Formula	Space group	Functional	Remark	Energy of mixing from CrAu2Pd and CrNi2Pd in the P4/mmm structure [meV/atom]
CrNiAuPd	Pmmm	RPA@PBEsol	doubtful: it includes the strain energy of another functional's geometry	11.25